Calculated properties

crystal & symmetry & functional & result \\
\hline
MgGaAlTe4 & I-4 & DFT (r2SCAN) & refractive indices for light polarised (across c) 2.642; refractive indices for light polarised (along c) 2.699 \\
CaPtTeO6 & P312 & DFT (r2SCAN) & refractive indices for light polarised (across c) 2.189; refractive indices for light polarised (along c) 1.777 \\
Zn3In2O6 & R3m & DFT (r2SCAN) & refractive indices for light polarised (across c) 2.117; refractive indices for light polarised (along c) 2.099 \\
BaCu2SiSeS3 & P1 & DFT (r2SCAN) & refractive indices for light polarised (at θ = 5° from z and φ = 149° from x) 2.207; refractive indices for light polarised (at θ = 86° from z and φ = −1° from x) 2.478; refractive indices for light polarised (at θ = 87° from z and φ = −91° from x) 2.514 \\
C4H7KO6 & Cc & DFT (r2SCAN) & refractive indices for light polarised (along b) 1.496; refractive indices for light polarised (at θ = 68° from z and φ = 0° from x) 1.511; refractive indices for light polarised (at θ = 22° from z and φ = 180° from x) 1.586 \\
TiRhSn & Cm & DFT (r2SCAN) & refractive indices for light polarised (at θ = 20° from z and φ = 0° from x) 4.930; refractive indices for light polarised (along b) 5.001; refractive indices for light polarised (at θ = 70° from z and φ = 180° from x) 5.085 \\
Ag2MgSnS4 & I-4 & DFT (r2SCAN) & refractive indices for light polarised (across c) 2.435; refractive indices for light polarised (along c) 2.401 \\
Se2S & C2 & DFT (r2SCAN) & refractive indices for light polarised (along b) 2.489; refractive indices for light polarised (along a) 2.678; refractive indices for light polarised (along c) 3.341 \\
Ba2MgBiSb & Cmc21 & r2SCAN and r2SCAN+rVV10 & refractive indices for light polarised (along a) 3.116; refractive indices for light polarised (along b) 3.013; refractive indices for light polarised (along c) 3.051 \\
defect chalcopyrite HgAl2Se4 & - & DFT (r2SCAN) & refractive indices for light polarised (across c) 2.551; refractive indices for light polarised (along c) 2.459 \\
ordered WSe0.5S1.5 & P-6m2 & DFT (r2SCAN) & refractive indices for light polarised (across c) 3.697; refractive indices for light polarised (along c) 2.383 \\
C3H4KN7O & P21 & DFT (r2SCAN) & refractive indices for light polarised (at θ = 68° from z and φ = 180° from x) 1.447; refractive indices for light polarised (along b) 1.638; refractive indices for light polarised (at θ = 22° from z and φ = 0° from x) 1.779 \\